Simulation summary

LuB2C2 in P4/mbm was studied in the Boltzmann equation for a metal (r2SCAN, scaled by Ziman's formula, with PBEsol's spin-orbit correction), where its phonon-limited resistivity at 77 K by Ziman's formula in r2SCAN, with any correction for spin-orbit coupling equals 1.67 μΩ cm. Within Boltzmann equation in r2SCAN, Ca2Ge3O8 in C2/m, No. 12 is found to have a share of the lattice thermal conductivity that is tunnelling between modes at 300 K by the Boltzmann equation in r2SCAN of 6.37 %, a ratio of the best direction's lattice thermal conductivity to the worst's at 300 K by the Boltzmann equation in r2SCAN of 1.67, a lattice thermal conductivity in r2SCAN at 300 K in the worst direction of 6.07 W/(m K), a mean width of the phonons, as a share of their frequency, at 300 K by the Boltzmann equation in r2SCAN of 2.51 % and a mean lattice thermal conductivity at 300 K by the Boltzmann equation in r2SCAN of 7.63 W/(m K). ordered Sc1.5Al0.5N in P63/mmc, No. 194 was studied in Boltzmann equation in r2SCAN, where its share of the lattice thermal conductivity that is tunnelling between modes at 300 K by the Boltzmann equation in r2SCAN equals 2.12 % and its mean width of the phonons, as a share of their frequency, at 300 K by the Boltzmann equation in r2SCAN equals 2.13 %. Within DFT-r2SCAN, Al2Hf5C3 in R-3m, No. 166 is found to have a formation energy of -0.85 eV per atom. Sc2ZrN3 in Immm was studied in r2SCAN+rVV10, for the best-conducting or the mean polarisation, where its energy of the lowest plasmon for the best-conducting or the mean polarisation equals 2.05 eV. aluminium diboride (AlB2) in P6/mmm, No. 191 was studied in r2SCAN with the coupling to phonons, where its Sommerfeld coefficient γ in r2SCAN, with any correction for spin-orbit coupling equals 1.22 mJ/(mol K²). Al3AgAs2Se2 in P-4m2, No. 115 was studied in a model fitted to full electron-phonon transport (PBEsol, on bands fitted to HSE06's), where its best power factor with electrons, as a mean over directions, by a model fitted to full matrix elements equals 7.7 μW/(cm K²). Within DFT-r2SCAN, WLaBO6 in P21, No. 4 is found to have a magnetic moment of 0.00 μB per atom. Within r2SCAN+DMFT at 600 K with a fixed double counting, Fe2Co3Ga in P-62m (double counting: fixed, bands: r2scan, kelvin: 600, wavelength: 5000) is found to have a paramagnet's gap in DMFT's optics of 0.0 eV, a reflectance at 5000 nm by DMFT of 86 %, an absorption coefficient at 5000 nm by DMFT of 33.8 per μm, a weight of the conductivity under 0.5 eV by DMFT, as a share of the bands' of 92 %, a solar absorptance of a flat surface by DMFT of 31.8 % and a daylight transmittance of a metal's 10 nm film by DMFT of 22 %. Within DFT-r2SCAN, Er2GeO5 in P21/c, No. 14 (remark: 4f moments left out) is found to have a magnetic moment of 0.00 μB per atom. Within r2SCAN+U, brannerite-type magnesium metavanadate is found to have a bulk modulus of 60 GPa. Pt5Se2 in C2/c, No. 15 was studied in DFT-r2SCAN, where its formation energy equals -0.04 eV per atom.